Simulation summary

When Na₃BrCl₂(101̄2) (P3̄m1, trigonal) is calculated with r2SCAN, the ionization potential (IP) is 6.4 eV. When Sb₄S₅Cl₂ (Pnma, orthorhombic) is calculated with diffusion Monte Carlo on cohesion (with LDA's fixed nodes), the E_coh (DMC) is 3.025 eV/atom.